formula, symmetry, system, method, formation enthalpy [eV]
rock salt calcia, "Fm-3m, No. 225", "neutral vacancy on the O sublattice, O-rich limit", r2SCAN meta-GGA, 7.31
monoclinic GaInTe3, "Cc, No. 9", "neutral vacancy on the Te sublattice, Te-rich limit", r2SCAN+rVV10, 1.23
tetragonal ZnCd4Te5, "I-4, No. 82", "neutral vacancy on the Cd sublattice, Cd-rich limit", r2SCAN+rVV10, 2.79
HfSn2O6, Pnnm, "neutral O vacancy, O-rich", r2SCAN meta-GGA, 4.68